DFT results

DFT-HSE06 gives molybdenum(VI) oxide (P31m) a computed VBM–CBM gap of 3.58 eV. In experiments on MoO3 (Pnma), the band gap is 2.9 eV (direct).
r²SCAN+rVV10 gives Ba16GeO17 (P2_1/m) a formation energy from the elements of -2.73 eV/atom.
r²SCAN+rVV10 gives cobalt monoboride (F-43m) a formation energy from the elements of 0.65 eV/atom.
DFT-r2SCAN predicts that Na2ZnGa3F12 (P-1) has an average volume per atom of 12.8 Å³/atom.
DFT-HSE06 gives Na6CaPdSc2O8 (P-1) a computed VBM–CBM gap of 3.48 eV.
DFT-HSE06 predicts that orthorhombic indium vanadate has a computed VBM–CBM gap of 4.70 eV.
r²SCAN+U predicts that SrBiFeTiO6 (R3) has a maximum magnetic moment on an individual atom of 3.94 Bohr magnetons, a saturation magnetization of 0.00 T and a min(E_non-FM) − EFM of -13 meV per magnetic atom.
r²SCAN+U predicts that PtTiO4 (I4_1md) has a density of 7.92 g/cm3 and an energy above the lowest-energy combination of other phases of 16 meV atom⁻¹.
r²SCAN+rVV10 predicts that CoZn2Sn (P4_2/mnm) has a density of 7.67 g/cm3, an energy above the lowest-energy combination of other phases of 133 meV atom⁻¹, an E_coh per atom of 2.88 eV/atom and a density of states at the Fermi level of 0.20 per eV per atom.
DFT-r2SCAN gives CuZnFe2S4 (I-42m) a formation energy from the elements of -0.62 eV/atom.
DFT-PBEsol predicts that the (10-14) face of TiVC2 (R-3m) has an E_vac − EF of 4.17 eV.
DFT-r2SCAN gives Mg2AlSiB4 (P-6m2) an average volume per atom of 11.0 Å³/atom.